- HgZnS2 in No. 115: DFT-r2SCAN percentage change in lattice constant a for a volume change of 1% 0.36, axial strain ε_c (%) at a volume strain of 1% 0.28
- Sr3Sc2O6 in No. 139: DFT-r2SCAN percentage change in lattice constant a for a volume change of 1% 0.31, axial strain ε_c (%) at a volume strain of 1% 0.39
- Mn2CrSe3S in No. 8: DFT-r2SCAN percentage change in lattice constant a for a volume change of 1% 0.36, per cent change in b-axis length for a unit-cell volume change of 1 per cent 0.30, axial strain ε_c (%) at a volume strain of 1% 0.26
- BaCaAs2 in No. 187: r2SCAN+rVV10 percentage change in lattice constant a for a volume change of 1% 0.32, axial strain ε_c (%) at a volume strain of 1% 0.35
- ZrCuSi in No. 62: DFT-r2SCAN percentage change in lattice constant a for a volume change of 1% 0.37, per cent change in b-axis length for a unit-cell volume change of 1 per cent 0.29, axial strain ε_c (%) at a volume strain of 1% 0.34
- Ti3C2N in No. 71: DFT-r2SCAN percentage change in lattice constant a for a volume change of 1% 0.33, per cent change in b-axis length for a unit-cell volume change of 1 per cent 0.34, axial strain ε_c (%) at a volume strain of 1% 0.34
- Ca3VN3 in No. 63: DFT-r2SCAN percentage change in lattice constant a for a volume change of 1% 0.31, per cent change in b-axis length for a unit-cell volume change of 1 per cent 0.35, axial strain ε_c (%) at a volume strain of 1% 0.34
- gamma-MoC in P-6m2: DFT-r2SCAN percentage change in lattice constant a for a volume change of 1% 0.37, axial strain ε_c (%) at a volume strain of 1% 0.27
- Nb7Co6 in R-3m: DFT-r2SCAN percentage change in lattice constant a for a volume change of 1% 0.32, axial strain ε_c (%) at a volume strain of 1% 0.37
- rutile ZnF2: DFT-r2SCAN percentage change in lattice constant a for a volume change of 1% 0.42, axial strain ε_c (%) at a volume strain of 1% 0.16
- Ga2Ti7O6 in No. 12: DFT-r2SCAN percentage change in lattice constant a for a volume change of 1% 0.30, per cent change in b-axis length for a unit-cell volume change of 1 per cent 0.35, axial strain ε_c (%) at a volume strain of 1% 0.35
- BaNb2V2O11 in No. 166: DFT-r2SCAN percentage change in lattice constant a for a volume change of 1% 0.23, axial strain ε_c (%) at a volume strain of 1% 0.55